At the HSE06 level, BeCd$_{3}$Se$_{4}$ (P-43m, No. 215) shows an E$_{form}$ of -0.8 eV per atom. At the r²SCAN level, Ag$_{3}$BeHf$_{20}$Sn$_{12}$ (P-31m, No. 162) shows an E$_{form}$ of -0.4 eV per atom. According to r²SCAN, Cu$_{2}$MgS$_{3}$SeSi (Pmn2$_{1}$, No. 31) has an E$_{form}$ of -0.8 eV per atom. According to r²SCAN, As$_{3}$Sc$_{8}$Se$_{5}$ (I4/mmm, No. 139) has an E$_{form}$ of -1.8 eV per atom. At the r²SCAN level, GaGe$_{2}$Na$_{4}$O$_{12}$PTi (Cc, No. 9) shows an E$_{form}$ of -2.3 eV per atom. At the r²SCAN+rVV10 level, MoO$_{6}$Sr$_{3}$ (R-3, No. 148) shows an E$_{form}$ of -2.9 eV per atom. According to r²SCAN, Ag$_{2}$InSr$_{2}$ (C2/c, No. 15) has an E$_{form}$ of -0.4 eV per atom. According to r²SCAN, CoFeP (Pnma, No. 62) has an E$_{form}$ of -0.4 eV per atom. According to HSE06, O$_{3}$SnTi (R-3, No. 148) has an E$_{form}$ of -2.4 eV per atom. At the r²SCAN level, Hf$_{6}$N$_{8}$Sc (Fm-3m, No. 225) shows an E$_{form}$ of -1.9 eV per atom. At the PBEsol level, Th3P4-type La$_{3}$Te$_{4}$ shows an E$_{form}$ of -1.6 eV per atom. At the r²SCAN+rVV10 level, KO$_{6}$TaW (Ima2, No. 46) shows an E$_{form}$ of -2.7 eV per atom. According to r²SCAN, CuAu-ordered CuAlSe2 (P-4m2) has an E$_{form}$ of -0.7 eV per atom. According to r²SCAN, IrLa$_{2}$NaO$_{6}$ (P2$_{1}$/c, No. 14) has an E$_{form}$ of -2.5 eV per atom. At the r²SCANh level, As$_{16}$P$_{16}$Si$_{16}$TlZn$_{15}$ (C2, No. 5) shows an E$_{form}$ of -0.3 eV per atom. According to r²SCAN, C$_{16}$MoSi$_{15}$ (I-43m, No. 217) has an E$_{form}$ of -0.2 eV per atom. According to HSEsol, Cd$_{16}$PbSe$_{32}$Zn$_{15}$ (I-4m2, No. 119) has an E$_{form}$ of -0.8 eV per atom. According to r²SCAN, BiMg32Nb15O72 (P3) has an E$_{form}$ of -2.9 eV per atom. At the r²SCAN level, dolomite-type B$_{2}$BaO$_{6}$Ti (R-3, No. 148) shows an E$_{form}$ of -3.1 eV per atom. According to r²SCAN, MoRh2 (Pnma) has an E$_{form}$ of -0.3 eV per atom. At the r²SCAN level, Gd$_{4}$Mg$_{3}$Rh$_{2}$ (P2/m, No. 10) shows an E$_{form}$ of -0.4 eV per atom. According to HSEsol, GaGeO$_{3}$ (P-31m, No. 162) has an E$_{form}$ of -1.8 eV per atom. At the HSE06 level, MnNiO$_{7}$P$_{2}$ (C2, No. 5) shows an E$_{form}$ of -2.2 eV per atom. At the r²SCAN level, CoRu3Ga (Cm) shows an E$_{form}$ of 0.1 eV per atom. According to r²SCAN, half-Heusler PdSnTi has an E$_{form}$ of -0.6 eV per atom. According to r²SCAN, Hg$_{2}$SSe (P3$_{1}$21, No. 152) has an E$_{form}$ of -0.2 eV per atom. At the r²SCAN+rVV10 level, AsN$_{3}$Si (P2$_{1}$, No. 4) shows an E$_{form}$ of -0.3 eV per atom. At the r²SCAN level, Co$_{5}$Fe$_{4}$ (I4/mmm, No. 139) shows an E$_{form}$ of -0.2 eV per atom. At the r²SCAN level, NbCoRu (P63/mmc) shows an E$_{form}$ of -0.2 eV per atom. According to r²SCAN+rVV10, Bi$_{32}$Ca$_{15}$O$_{64}$Pb (C2/m, No. 12) has an E$_{form}$ of -1.9 eV per atom. At the r²SCAN level, CaCo$_{4}$CsP$_{4}$ (P4/mmm, No. 123) shows an E$_{form}$ of -0.7 eV per atom. At the HSE06+D3 level, Bi2Te3 (Pnma) shows an E$_{form}$ of -0.2 eV per atom. Experimentally, Bi2Te3 (R-3m) has a formation enthalpy of -77.4 kJ/mol, or -0.16 eV/atom (298 K).